Au (Fm-3m), jump of one solute Cu atom into a neighboring Au vacancy, 2.92 Å jump with fractional vector 0, 0.5, 0.5 by RPBE + a wind-force scattering model (remark: the same calculation in r2SCAN missed its lab check) => wind effective valence times resistivity, K, with the current parallel to the atomic jump (negative sign for a wind force along the electron flow) -41 μΩ·cm
Ru (P6_3/mmc, No. 194), vacancy-mediated jump of one Al solute atom into an adjacent vacant Ru site, 2.64 Å hop along (0.33, 0.67, 0.5) in fractional coordinates by r²SCAN + a wind-force scattering model (remark: this method missed its lab check; its sign is often wrong in transition metals) => wind effective valence times resistivity, K, with the current parallel to the atomic jump (negative sign for a wind force along the electron flow) 70 μΩ·cm, electron-wind coefficient K = Z*_wind ρ for current along c (negative for a push along the electron flow) 80 μΩ·cm, wind-force coefficient K, product of the wind effective valence and the resistivity, with current normal to the c axis (negative = pushed with the electron flow) 51 μΩ·cm
Nb (Im-3m, No. 229), vacancy-mediated jump of one Mn solute atom into an adjacent vacant Nb site, 2.86 Å hop along (0.5, 0.5, 0.5) in fractional coordinates by PBEsol + a wind-force scattering model (remark: the same calculation in r2SCAN missed its lab check; its sign is often wrong in transition metals) => wind effective valence times resistivity, K, with the current parallel to the atomic jump (negative sign for a wind force along the electron flow) 43 μΩ·cm
Ni2Al3 (P-3m1, No. 164), vacancy-mediated Ni self-diffusion jump, 4.01 Å hop along (1, 1, 0) in fractional coordinates by LAK + a wind-force scattering model (remark: the same calculation in r2SCAN missed its lab check; its sign is often wrong in transition metals; the jump passes through an intermediate minimum) => wind effective valence times resistivity, K, with the current parallel to the atomic jump (negative sign for a wind force along the electron flow) -389 μΩ·cm
W (Im-3m, No. 229), vacancy-mediated jump of one Ta solute atom into an adjacent vacant W site, 2.74 Å hop along (0.5, 0.5, 0.5) in fractional coordinates by PBEsol + a wind-force scattering model (remark: the same calculation in r2SCAN missed its lab check; its sign is often wrong in transition metals) => wind effective valence times resistivity, K, with the current parallel to the atomic jump (negative sign for a wind force along the electron flow) 67 μΩ·cm
Al (Fm-3m, No. 225), vacancy-mediated jump of one Cu solute atom into an adjacent vacant Al site, 2.83 Å hop along (0, 0.5, 0.5) in fractional coordinates by PBEsol + a wind-force scattering model (remark: the same calculation in r2SCAN missed its lab check) => wind effective valence times resistivity, K, with the current parallel to the atomic jump (negative sign for a wind force along the electron flow) -93 μΩ·cm
Ta (Im-3m, No. 229), vacancy-mediated jump of one Ga solute atom into an adjacent vacant Ta site, 2.86 Å hop along (0.5, 0.5, 0.5) in fractional coordinates by r²SCAN + a wind-force scattering model (remark: this method missed its lab check; its sign is often wrong in transition metals) => wind effective valence times resistivity, K, with the current parallel to the atomic jump (negative sign for a wind force along the electron flow) 82 μΩ·cm
Ag (Fm-3m, No. 225), vacancy-mediated Ag self-diffusion jump, 2.9 Å hop along (0, 0.5, 0.5) in fractional coordinates by RPBE + a wind-force scattering model (remark: the same calculation in r2SCAN missed its lab check) => wind effective valence times resistivity, K, with the current parallel to the atomic jump (negative sign for a wind force along the electron flow) -63 μΩ·cm
Cu (Fm-3m), jump of one solute Mo atom into a neighboring Cu vacancy, 2.53 Å jump with fractional vector 0, 0.5, 0.5 by PBEsol + a wind-force scattering model (remark: the same calculation in r2SCAN missed its lab check; not relaxed in its magnetic state) => wind effective valence times resistivity, K, with the current parallel to the atomic jump (negative sign for a wind force along the electron flow) -989 μΩ·cm